formation of TiCl3* and cyclo[CCHCHCHCH]* from Ti(cyclo[CCHCHCHCH])Cl3* on the Al3Ti(110) surface terminated by Al atoms
functional: rev-vdW-DF2
Ti-C distance in the transition state (breaking bond): 3.29 Å
magnitude of the transition state's imaginary frequency (rigid slab): 54 cm-1
net Bader charge on the adsorbate in the transition state: -2.47 e
zero-point correction to the forward barrier: -0.03 eV

the reaction Ti(CH3)Cl3* → TiCl3* + CH3* on Si-terminated C49-TiSi2(021) (axes a < c < b)
functional: rev-vdW-DF2
remark: DFT didn't follow the whole path
Ti-C distance in the transition state (breaking bond): 2.20 Å
magnitude of the transition state's imaginary frequency (rigid slab): 326 cm-1
net Bader charge on the adsorbate in the transition state: -0.30 e
zero-point correction to the forward barrier: -0.02 eV